Computed values

Pd5RhSe12 (#12) | r2SCAN+rVV10 | average Bader charge of Pd: 0.29 e | average Bader charge of Rh: 0.33 e | average Bader charge of Se: -0.15 e
K2Na3GaBr6 (#12) | r2SCAN+rVV10 | average Bader charge of K: 0.83 e | average Bader charge of Na: 0.88 e | average Bader charge of Ga: 0.66 e | average Bader charge of Br: -0.82 e
Co2Ni6Rh (#12) | r²SCAN | average Bader charge of Co: 0.26 e | average Bader charge of Ni: -0.02 e | average Bader charge of Rh: -0.38 e
CoCrO4 (#63) | r2SCAN+U | average Bader charge of Co: 1.52 e | average Bader charge of Cr: 2.20 e | average Bader charge of O: -0.93 e
Ca4Al3Ge (Pmm2) | r²SCAN | average Bader charge of Ca: 1.34 e | average Bader charge of Al: -1.03 e | average Bader charge of Ge: -2.28 e
Y3ZnSn3 (C2/m) | r²SCAN | average Bader charge of Y: 1.53 e | average Bader charge of Zn: -0.50 e | average Bader charge of Sn: -1.36 e
Ba5Sn2Bi5 (#12) | r2SCAN+rVV10 | average Bader charge of Ba: 1.24 e | average Bader charge of Sn: -0.40 e | average Bader charge of Bi: -1.08 e
SrCu2ZnAl (#44) | r²SCAN | average Bader charge of Sr: 1.36 e | average Bader charge of Cu: -0.74 e | average Bader charge of Zn: -0.76 e | average Bader charge of Al: 0.89 e
CuIn3As2Se2 (P-4m2) | r2SCAN+rVV10 | average Bader charge of Cu: 0.41 e | average Bader charge of In: 0.93 e | average Bader charge of As: -0.83 e | average Bader charge of Se: -0.76 e
(H5O2)2(SeO4) (#114) | r2SCAN+rVV10 | average Bader charge of H: 0.66 e | average Bader charge of Se: 2.98 e | average Bader charge of O: -1.20 e
Cs4PuBr6 (#64) | r2SCAN+U | average Bader charge of Cs: 0.85 e | average Bader charge of Pu: 1.48 e | average Bader charge of Br: -0.81 e
ZrTi4Rh5 (#123) | r²SCAN | average Bader charge of Zr: 1.38 e | average Bader charge of Ti: 1.47 e | average Bader charge of Rh: -1.45 e
Hf2Al (#194) | r²SCAN | average Bader charge of Hf: 0.52 e | average Bader charge of Al: -1.05 e
Y3InN (P63/mmc) | r²SCAN | average Bader charge of Y: 1.47 e | average Bader charge of In: -2.36 e | average Bader charge of N: -1.99 e
CaNiCuAs2 (#119) | r²SCAN | average Bader charge of Ca: 1.42 e | average Bader charge of Ni: -0.05 e | average Bader charge of Cu: 0.12 e | average Bader charge of As: -0.74 e
In4SbTe3 (#139) | r2SCAN+rVV10 | average Bader charge of In: 0.64 e | average Bader charge of Sb: -0.52 e | average Bader charge of Te: -0.68 e
Au3InGaSb (P21/m) | r²SCAN | average Bader charge of Au: -0.66 e | average Bader charge of In: 0.78 e | average Bader charge of Ga: 0.70 e | average Bader charge of Sb: 0.48 e
Nb2WSe6 (C2/m) | r2SCAN+rVV10 | average Bader charge of Nb: 1.61 e | average Bader charge of W: 0.97 e | average Bader charge of Se: -0.70 e
Ca3YPd4 (#123) | r²SCAN | average Bader charge of Ca: 1.34 e | average Bader charge of Y: 1.66 e | average Bader charge of Pd: -1.42 e
Pb2MgBr6 (#12) | r2SCAN+rVV10 | average Bader charge of Pb: 1.18 e | average Bader charge of Mg: 1.72 e | average Bader charge of Br: -0.68 e
CaMg4Si2 (#136) | r²SCAN | average Bader charge of Ca: 1.40 e | average Bader charge of Si: -3.10 e
Ni3Sn (#225) | r²SCAN | average Bader charge of Ni: -0.17 e | average Bader charge of Sn: 0.50 e
SrCu2GaF8 (#2) | r2SCAN+U | average Bader charge of Sr: 1.74 e | average Bader charge of Cu: 1.14 e | average Bader charge of Ga: 2.20 e | average Bader charge of F: -0.78 e
LaNi3Zn2 (P6/mmm) | r²SCAN | average Bader charge of La: 1.46 e | average Bader charge of Ni: -0.44 e | average Bader charge of Zn: -0.07 e
Au2SCl2 (#2) | r2SCAN+rVV10 | average Bader charge of Au: 0.47 e | average Bader charge of S: -0.14 e | average Bader charge of Cl: -0.40 e
CsFeVF6 (#74) | r2SCAN+U | average Bader charge of Cs: 0.95 e | average Bader charge of Fe: 1.62 e | average Bader charge of V: 2.12 e | average Bader charge of F: -0.78 e
Mg2Zn2Ga3 (#12) | r²SCAN | average Bader charge of Mg: 1.55 e | average Bader charge of Zn: -0.95 e | average Bader charge of Ga: -0.40 e
C19H16N2O (P-1) | r2SCAN+rVV10 | average Bader charge of C: 0.15 e | average Bader charge of H: 0.06 e | average Bader charge of O: -1.22 e | average Bader charge of N: -1.27 e
Ni4PdPt3 (#99) | r²SCAN | average Bader charge of Ni: 0.32 e | average Bader charge of Pd: -0.09 e | average Bader charge of Pt: -0.39 e
AgPd(BF4)F2 (P1) | r²SCAN | average Bader charge of Ag: 0.87 e | average Bader charge of Pd: 1.11 e | average Bader charge of B: 2.52 e | average Bader charge of F: -0.75 e
ZnNiCr4S8 (#216) | r²SCAN | average Bader charge of Zn: 0.98 e | average Bader charge of Ni: 0.82 e | average Bader charge of Cr: 1.42 e | average Bader charge of S: -0.93 e
Sr6Ca5Mg (Immm) | r²SCAN | average Bader charge of Sr: 0.88 e | average Bader charge of Ca: -0.64 e | average Bader charge of Mg: -2.05 e